DFT results

Co-decorated Σ5 (210)[001] symmetric tilt GB in face-centred cubic Cu, Cu-site substitution, solute areal density 1.17 nm⁻²; r2SCAN + Landauer transport (remark: this method missed its lab check on pure metals' clean boundaries; the solute hardly binds there; the solute's site lies off the boundary plane; the functionals differ widely on the added resistance; what a magnetic solute adds depends strongly on the functional; may not be converged); solute-induced increase in specific grain boundary resistance: 0.019 fΩ m²; ASR (area-specific resistance): 0.161 fΩ m²; mean reflection coefficient for electrons: 15.7 %; Landauer conductance per unit area: 0.9750 ×10¹⁵ S/m²
aluminum-containing Σ = 7 (321)[-111] symmetrical tilt boundary in face-centred cubic Rh, Rh-site substitution, solute areal density 1.23 nm⁻²; r2SCAN + Landauer transport (remark: this method missed its lab check on pure metals' clean boundaries; may not be converged); solute-induced increase in specific grain boundary resistance: -0.008 fΩ m²; ASR (area-specific resistance): 0.495 fΩ m²; mean reflection coefficient for electrons: 53.4 %; Landauer conductance per unit area: 1.078 ×10¹⁵ S/m²
Ti at the Σ5 (310)[001] symmetric tilt grain boundary in bcc Mo, substituting for Mo, 1.27 solute atoms per nm²; LAK + Landauer transport (remark: the same calculation in r2SCAN missed its lab check on pure metals' clean boundaries; the solute hardly binds there; the solute's site lies off the boundary plane; may not be converged); solute-induced increase in specific grain boundary resistance: 0.055 fΩ m²; ASR (area-specific resistance): 0.758 fΩ m²; mean reflection coefficient for electrons: 47.3 %; Landauer conductance per unit area: 0.6235 ×10¹⁵ S/m²
molybdenum replacing aluminum at a Σ5 (310)[001] symmetrical tilt boundary in CsCl-structured NiAl, with 1.29 solute atoms per square nanometre; PBEsol + Landauer transport (remark: the same calculation in r2SCAN missed its lab check on pure metals' clean boundaries; may not be converged); solute-induced increase in specific grain boundary resistance: 0.275 fΩ m²; ASR (area-specific resistance): 0.831 fΩ m²; mean reflection coefficient for electrons: 45.5 %; Landauer conductance per unit area: 0.5479 ×10¹⁵ S/m²
tantalum replacing aluminum at a Σ5 (310)[001] symmetrical tilt boundary in CsCl-structured RuAl, with 1.18 solute atoms per square nanometre; PBEsol + Landauer transport (remark: the same calculation in r2SCAN missed its lab check on pure metals' clean boundaries; the solute hardly binds there; the solute's site lies off the boundary plane; may not be converged); solute-induced increase in specific grain boundary resistance: 0.040 fΩ m²; ASR (area-specific resistance): 2.29 fΩ m²; mean reflection coefficient for electrons: 75.0 %; Landauer conductance per unit area: 0.3279 ×10¹⁵ S/m²
C at the symmetric (10-12)[1-210] tilt GB in Ru (hcp), interstitial dopant, areal concentration 2.92×10¹⁸ m⁻²; PBEsol + Landauer transport (remark: the same calculation in r2SCAN missed its lab check on pure metals' clean boundaries; may not be converged); solute-induced increase in specific grain boundary resistance: 0.001 fΩ m²; ASR (area-specific resistance): 0.545 fΩ m²; mean reflection coefficient for electrons: 48.5 %; Landauer conductance per unit area: 0.8901 ×10¹⁵ S/m²
F segregants at the asymmetric 52.2° Σ75 (3 -4 0)/(2 -11 10) grain boundary in fcc Ir, energetically lowest configuration sampled, 3.61 solute atoms per square nanometre; PBEsol + Landauer transport (remark: the same calculation in r2SCAN missed its lab check on pure metals' clean boundaries; the solute changed the boundary's structure); solute-induced increase in specific grain boundary resistance: 0.12 fΩ m²; ASR (area-specific resistance): 0.693 fΩ m²; average reflection probability R for electrons incident from the (3 -4 0) grain: 58.9 %; average reflection probability R for electrons incident from the (2 -11 10) grain: 58.3 %; Landauer conductance per unit area: 0.8459 ×10¹⁵ S/m²